Calculated properties

We ran harmonic transition-state theory on r²SCAN+rVV10//rev-vdW-DF2 on the reaction Rh(C2H4)2(Cp)* → Rh(C2H4)2* + (Cp)* on Rh(111) precovered with 5.1 H per nm² (1.57 nm² cell) (remark: the same calculation in rev-vdW-DF2 missed its lab check on clean surfaces' barriers; the path may rise further; only an estimate, as no saddle converged; the slab's lower magnetic state isn't used; may be too fast, as any rise to the separated fragments isn't counted) and found that its log10 k_fwd (s⁻¹) at 200 °C is 5.5, its log10 k_fwd (s⁻¹) at 300 °C is 6.8 and its log10 k_fwd (s⁻¹) at 400 °C is 7.6.
We ran harmonic transition-state theory on r²SCAN+rVV10//rev-vdW-DF2 on CH3OH(ads) → CH2OH(ads) + H(ads) on Mo(110) at a N(CH3)2 precoverage of 4.5 nm⁻² (1.12 nm² cell) (remark: the same calculation in rev-vdW-DF2 missed its lab check on clean surfaces' barriers; the layer rearranges into a higher form than its reference, and a lower one may exist) and found that its log10 k_fwd (s⁻¹) at 200 °C is 6.9, its log10 k_fwd (s⁻¹) at 300 °C is 7.8, its log10 k_fwd (s⁻¹) at 400 °C is 8.4, its log10 of the reverse rate constant in s⁻¹ at 300 °C, per site at unit coverages is 3.1 and its log10(reaction probability per collision from the gas) at 300 °C, site blocking by the layer ignored is -5.0.
When the reaction CH3CH2I* → C2H5* + I* on Ru(0001) precovered with 9.8 CO per nm² (1.02 nm² cell) is calculated with harmonic transition-state theory on RPBE//rev-vdW-DF2 (remark: the reactant is unbound in this method, so this means little), the log10 k_fwd (s⁻¹) at 200 °C is 1.8, the log10 k_fwd (s⁻¹) at 300 °C is 3.7 and the log10 k_fwd (s⁻¹) at 400 °C is 5.0.
We ran harmonic transition-state theory on optB88-vdW//rev-vdW-DF2 on HCOOH* dissociation to HCOO* + H* on F/Ir(211) with 12.8 F atoms/nm² (1.09 nm² cell) (remark: the same calculation in rev-vdW-DF2 missed its lab check on clean surfaces' barriers; the barrier may be too high, as the path starts above the reactants' lowest state; the layer rearranges into a higher form than its reference, and a lower one may exist) and found that its log10 k_fwd (s⁻¹) at 200 °C is -6.9, its log10 k_fwd (s⁻¹) at 300 °C is -3.5, its log10 k_fwd (s⁻¹) at 400 °C is -1.0, its log10 of the reverse rate constant in s⁻¹ at 300 °C, per site at unit coverages is 3.6 and its log10(reaction probability per collision from the gas) at 300 °C, site blocking by the layer ignored is -10.8.